Simulation summary

MgCu2SiS2TeSe (space group P1) / WC / formation energy referenced to the C2 phases of MgCu<sub>2</sub>SiS<sub>2</sub>Se<sub>2</sub> and MgCu<sub>2</sub>SiS<sub>2</sub>Te<sub>2</sub>: 5.688 meV atom⁻¹